| Crystal | Space group | Method | Result |
|---|---|---|---|
| trigonal Pt2B | No. 164 | r²SCAN+rVV10 | ΔHf -0.2 eV/atom |
| tetragonal LaRuGeH | No. 129 | DFT (PBEsol) | 300 K nanowire resistivity for a square cross section 8 nm on a side 74.6 μΩ cm |
| hexagonal LiInI2 | No. 194 | r²SCAN+rVV10 | ΔHf -0.9 eV/atom |
| tetragonal Zr4TiTe4 | No. 87 | r²SCAN+rVV10 | theoretical Eg 0.0 eV |